{"compound": "silicon ad-atom on a free-standing single sheet of hexagonal BN", "method": "HSE06", "remark": "such sites, shapes and spins missed their lab check", "net spin moment (charge 0) [μB]": 2, "distance from the Si atom to its nearest neighbour, N (charge 0) [Å]": 2.18, "Bader charge of the Si atom (charge 0) [e]": 0.11, "net spin moment (charge -1) [μB]": 1, "distance from the Si atom to its nearest neighbour, B (charge -1) [Å]": 2.09, "Bader charge of the Si atom (charge -1) [e]": 0.08}
{"compound": "InP(100)-(2×2), ending in P dimers with one H each", "system": "etch step *In + *PH + HF(g) + HF(g) → *In-F + *PH-H + HF(g) (HF splitting its H-F bond over In and PH, with a second HF as the proton's relay), 1.39 nm² cell", "method": "transition-state theory on r2SCAN+rVV10", "remark": "not checked against measurements", "log10 of the rate constant of crossing the barrier in s⁻¹ (from the adsorbed state, 25 °C)": 0.8, "log10 of the rate constant of crossing the barrier in s⁻¹ (from the adsorbed state, 250 °C)": 5.8, "log10 of the rate constant of crossing the barrier in s⁻¹ (from the adsorbed state, 600 °C)": 8.5}
{"compound": "a-InGaZnO (In:Ga:Zn = 3:1:1)", "system": "In atom (with a share of the trapped electrons; neighbours O at 2.16, 2.17, 2.23 and 2.28 Å; nearest metal In at 2.88 Å; 1.66 Å from the defect) at an O vacancy (charge 0; the missing O was bonded to 3 In; nearest metals In at 1.7 Å, In at 1.8 Å, In at 2.2 Å, In at 3.2 Å and Ga at 3.6 Å)", "method": "r2SCAN ΔSCF", "remark": "not checked against measurements; a learned potential made the glass", "core-level In 3d binding-energy shift (relative to its element's mean in the defect-free film) [eV]": -0.31}
{"compound": "monoclinic ZrO2", "space_group": "P21/c", "system": "Si on Zr's site next to Ti on Zr's site, charge 0, C1 symmetry", "method": "HSE06 at r2SCAN's lattice", "remark": "the structure may be metastable in r2SCAN", "mean distance from Si to 3 O neighbours (for the defect's Si) [Å]": 1.646}
{"compound": "TiN", "space_group": "Fm-3m", "system": "in tension along [111], other stresses relaxed", "method": "r2SCAN", "remark": "past the first instability in r2SCAN", "distance between the Ti-N neighbours that the load stretches most (at 17.5% tensile strain) [Å]": 2.207, "distance between the Ti-N neighbours that the load stretches most (at 20% tensile strain) [Å]": 2.224, "distance between the Ti-N neighbours that the load stretches most (at 22.5% tensile strain) [Å]": 2.242, "distance between the Ti-N neighbours that the load stretches most (at 25% tensile strain) [Å]": 2.261, "distance between the Ti-N neighbours that the load stretches most (at 27.5% tensile strain) [Å]": 2.280, "distance between the Ti-N neighbours that the load stretches most (at 30% tensile strain) [Å]": 2.300}
{"compound": "Al(CH3)3 on Al/Ni-terminated NiAl(110) with preadsorbed acac (2.4 nm⁻²)", "system": "1.64 nm² cell, acac: acetylacetonate", "method": "optB88-vdW//rev-vdW-DF2", "remark": "the same calculation in rev-vdW-DF2 missed its lab check on clean surfaces", "adsorption energy (negative if bound) [eV]": -0.70}
{"compound": "interstitial H in amorphous In-Ga-Zn oxide (In:Ga:Zn = 3:2:1)", "system": "mean over samples, Fermi level at the conduction band minimum, against ½H2", "method": "HISS", "remark": "a learned potential made the glass; not checked against measurements", "formation energy at the most stable site (charge +1) [eV]": -0.87, "formation energy at the most stable site (charge -1, counting only the hydride at -1) [eV]": 0.36}
{"compound": "substrate-free film with 6 layers of cations cut parallel to (100) from a theta-phase Al2O3 crystal (C2/m)", "system": "3 H2O adsorbed per side per 33 Å², (2×1) surface unit cell, indices of the 11.8 × 2.9 × 5.6 Å bulk cell", "method": "r2SCAN+rVV10", "remark": "not checked against measurements; some molecules are loosely bound and turn easily; sensitive to the arrangement of H; the k-mesh can miss a band edge", "electron affinity (from the bulk band edge, mean of both faces) [eV]": -0.08}
{"compound": "Ir", "space_group": "Fm-3m", "system": "Bi on Ir's site at the intrinsic stacking fault on (111)", "method": "r2SCAN", "remark": "this method missed its lab check", "change in the fault energy per 1% of sites (estimated for a dilute random solution) [mJ/m²]": -20.4}
{"compound": "OH-terminated amorphous TiO2 (4.1 OH nm⁻²)", "system": "reaction C5H13O2Si* + H* → C3H8 + C2H6O2Si* at a full inhibitor layer of trimethoxy(propyl)silane (bound by Si(nPr)(OMe)3 + H* → SiC5H13O2* + CH4O; 2.0 per nm²), slab cell with a surface area of 1.46 nm²", "method": "transition-state theory on rev-vdW-DF2//r2SCAN+rVV10", "remark": "r2SCAN+rVV10 missed its lab check on layers' densities and losses; a higher saddle may lie on the way; one patch of a glass that a learned potential made; other bonds change too", "Arrhenius activation energy of the forward reaction (250 °C) [eV]": 1.76, "log10 of the rate constant of the forward reaction in s⁻¹ (250 °C)": -3.5, "log10 of the reverse rate constant in s⁻¹ (250 °C)": -6.3}
{"compound": "Ba", "space_group": "Im-3m", "system": "r2SCAN structure", "method": "r2SCAN + SOC + Boltzmann transport with a constant relaxation time", "remark": "the same calculation in r2SCAN missed its lab check on Hall coefficients for a constant mean free path; the structure isn't fully relaxed", "ordinary weak-field Hall coefficient at 295 K (negative if electron-like) [×10⁻¹⁰ m³/C]": 7.68}
{"compound": "bare Mo(110)", "system": "CF3C2H4SH adsorbed, 1.12 nm² cell", "method": "optB88-vdW//r2SCAN+rVV10", "remark": "not checked against measurements", "molecular adsorption energy (negative if bound) [eV]": -1.69}
{"compound": "loss of one Cl atom from adsorbed BHCl2 to the Co(0001) surface, leaving BHCl* and Cl*", "method": "r2SCAN+rVV10//rev-vdW-DF2", "remark": "not checked against measurements", "reaction energy (each species adsorbed separately) [eV]": -0.49}
{"compound": "H-terminated Si(100)-(2×1) (one H per dimer atom)", "system": "band of the Si-H stretch of SiH bonded to three Si (2 modes per cell) at the reacting site after the step Si-H* + Hf(NEtMe)4 → Si-Hf(NEtMe)3* + HNEtMe, A_cell = 1.2 nm²", "method": "PBEsol", "remark": "the product may have lower forms", "harmonic wavenumber (intensity-weighted mean) [cm-1]": 2071}
{"compound": "wurtzite-phase Al0.75Sc0.25N in which 2.08% of the anions are replaced by carbon and 2.08% by oxygen", "system": "cell and ions relaxed to zero stress, single Al36Sc12CN46O SQS cell", "method": "r2SCAN+rVV10", "mean Born effective charge of Al (perpendicular to c) [e]": 2.61, "mean Born effective charge of Al (along c) [e]": 2.72, "mean Born effective charge of Sc (perpendicular to c) [e]": 2.96, "mean Born effective charge of Sc (along c) [e]": 3.38, "mean Born effective charge of N (perpendicular to c) [e]": -2.71, "mean Born effective charge of N (along c) [e]": -2.88}
{"compound": "cubic aluminum arsenide", "system": "Ge-on-Al substitution (Ge(Al))", "method": "r2SCAN with HSE06 band edges", "remark": "a further charge may be stable; this method missed its lab check", "highest stable charge [e]": 1, "lowest stable charge [e]": 0.00}
{"compound": "tetragonal (P42/nmc) HfO2 with La on 6.25% of the cation sites and W on 3.12% of the cation sites", "system": "stress-free, one quasi-random Hf29La2WO64 cell", "method": "PBEsol", "remark": "the same calculation in r2SCAN+rVV10 missed its lab check; the tetragonal cell is distorted, and is tetragonal only on average", "energy relative to the polar Pca21 phase [meV per formula unit]": 35.2}
{"compound": "the gas-phase reaction Zr(MeCp)(OMe)3 → Zr(MeCp)(OMe)2 + OMe", "method": "ωB97M-V//PBE0-D3(BJ)", "remark": "not checked against measurements", "bond dissociation enthalpy at 298 K [kJ/mol]": 439.4, "Gibbs energy of reaction at 298 K and 1 bar [kJ/mol]": 386, "Gibbs energy of reaction at 500 K and 1 bar [kJ/mol]": 347, "Gibbs energy of reaction at 700 K and 1 bar [kJ/mol]": 309}
{"compound": "wurtzite Al0.83Sc0.17N with Ga on 50% of the cation sites", "system": "stress-free, one quasi-random Ga24Al16Sc8N48 cell, uniform polarization reversal through the layered hexagonal structure", "method": "LDA", "spontaneous polarization (half the charge switched along c) [μC/cm²]": 128.2}
{"compound": "the gas-phase reaction Al(CH3)3 + Si(OCH3)(OSiH3)3 → Al(CH3O)(CH3)2 + Si(CH3)(OSiH3)3", "system": "second reactant: a molecular model of a methoxy group; surface modeled: silica", "method": "PBE0-D3(BJ)//ωB97X-D3(BJ)", "remark": "not checked against measurements", "reaction enthalpy at 298 K [kJ/mol]": -36.3}
{"compound": "H3PO4-promoted hydrolytic cleavage of the Si–O bond of Si(NH2)2(OH)-OSiH3 (a cluster representing silicon oxynitride) in water", "system": "plus 3 explicit H2O, etchant conc. 1 M, proceeding associatively", "method": "r2SCAN-D4/SMD//B3LYP-D4", "remark": "this method missed its lab check; the vibrations don't confirm a saddle", "Gibbs energy of the first transition state relative to the separated reactants (Si-O forms and H transfer, 25 °C) [kJ/mol]": 0.5}
{"compound": "beta-gallium oxide", "system": "As-on-O substitution (As(O)), charge +2, spin 1/2, on the O site with 3 Ga at a mean 1.91 Å, about C1 symmetry, nucleus: O with 3 Ga at 1.86 to 1.96 Å, 2.66 Å from the atom with the most spin", "method": "HSE06", "remark": "this charge is never the stable one", "isotropic ¹⁷O hyperfine coupling a [MHz]": -41.0, "axial ¹⁷O hyperfine coupling b (A∥ = a + 2b) [MHz]": -11.8, "quadrupole coupling eQVzz/h of ¹⁷O [MHz]": 4.50, "field-gradient asymmetry η": 0.72, "net spin on the atom (in its Voronoi cell) [electrons]": 0.076, "net s spin on the atom (in its PAW sphere) [electrons]": 0.005}
{"compound": "La,Al-codoped polar orthorhombic (Pca2_1) HfO2 with La on 6.25% and Al on 6.25% of the cation sites and compensating vacancies on 3.12% of the O sites", "system": "cell and ions relaxed to zero stress, single Hf28La2Al2O62 SQS cell", "method": "HSE06 on r2SCAN+rVV10 geometries", "remark": "not checked against measurements; the polar phase is strongly distorted", "calculated band gap (counting any defect levels) [eV]": 5.27}
{"compound": "2H-aluminum nitride", "system": "Co-on-Al substitution (Co(Al)), lowest-energy structure taken separately for each charge", "method": "r2SCAN", "remark": "not checked against measurements", "relaxation volume (charge 0) [Å³]": 1.8, "slope of the formation energy with tensile biaxial strain in the (001) plane (charge 0) [meV/%]": -36, "slope of the formation energy with tensile strain under uniaxial stress along [100] (charge 0, minimum over orientations) [meV/%]": -16, "slope of the formation energy with tensile strain under uniaxial stress along [100] (charge 0, maximum over orientations) [meV/%]": -5}
{"compound": "the gas-phase dissociative ionization e⁻ + SbBr → Sb⁺ + Br + 2 e⁻", "method": "r2SCAN-D4//ωB97X-D3(BJ)", "remark": "not checked against measurements; an atom's spin-orbit lowering may be too small", "thermochemical threshold energy at 0 K [eV]": 11.63}
{"compound": "loss of one H atom from adsorbed CH3CH2CH2CH to the Rh(111) surface, leaving CH3CH2CH2C* and H*", "method": "r2SCAN+rVV10//rev-vdW-DF2", "remark": "the same calculation in rev-vdW-DF2 missed its lab check; the slab's lower magnetic state isn't used", "activation barrier from the adsorbed reactant [eV]": 0.02}
{"compound": "cobalt disilicide", "space_group": "Fm-3m", "system": "freestanding 1.13-nm-thick (110)-oriented thin film, slab of 6 atomic layers, ordered O adlayer (5 atoms/nm²) on the top surface", "method": "RPBE on rescaled r2SCAN geometries", "remark": "this method missed its lab check on elements' work functions", "work function (mean of the top and bottom faces) [eV]": 5.02}
{"compound": "aqueous half-reaction [MoOF2(OH)(H2O)2] + e⁻ ⇌ [MoF2(OH)3(H2O)]⁻", "method": "r2SCAN-D4/SMD//B3LYP-D4 with 12 explicit outer waters", "remark": "the method's mean absolute error on like measurements is 0.30 V", "standard reduction potential vs SHE [V]": -0.75}
{"compound": "magnesium aluminate spinel", "space_group": "Fd-3m", "system": "interstitial Cl atom (Cl(i))", "method": "HSE06", "distance from the Cl atom to its nearest neighbour, O (charge +3) [Å]": 1.54, "distance from the Cl atom to its nearest neighbour, O (charge +1) [Å]": 1.61}
{"compound": "LaAlSi2", "space_group": "P-3m1", "system": "crystal structure from r2SCAN", "method": "PBEsol", "ballistic conductance per area (across the (0001) plane) [×10¹⁵ S/m²]": 0.134, "ballistic conductance per area (across the (10-10) plane) [×10¹⁵ S/m²]": 0.382, "ballistic conductance per area (across the (11-20) plane) [×10¹⁵ S/m²]": 0.391, "ballistic conductance per area (across the (10-11) plane) [×10¹⁵ S/m²]": 0.361}
{"compound": "the reaction SiIOCH(CH3)2* → CH3CH(CH3)O* + SiI* on Si-terminated C54-TiSi2(111)", "method": "harmonic transition-state theory on r2SCAN+rVV10//rev-vdW-DF2", "remark": "the same calculation in rev-vdW-DF2 missed its lab check on barriers", "log10 of the forward rate constant in s⁻¹ (200 °C)": 3.7, "log10 of the forward rate constant in s⁻¹ (300 °C)": 5.1, "log10 of the forward rate constant in s⁻¹ (400 °C)": 6.1, "log10 of the backward rate constant in s⁻¹ (300 °C, per site at unit coverages)": 7.1}
{"compound": "bare (111) slab of bixbyite-phase In2O3", "system": "surface In atom (bonded to 5 O, and to O of the adsorbate; 1.3 Å below the adsorbate-free surface's top heavy atom; one of 2 alike) beside the adsorbed product of the step MoO2Cl2 → MoO2Cl* + Cl*, adsorption density 0.56 nm⁻²", "method": "HSE06 ΔSCF on r2SCAN+rVV10 geometries", "remark": "its lab check passed, but had no case like this; the product may have lower forms", "core-level In 3d5/2 binding-energy shift (relative to the substrate's own line) [eV]": 0.07}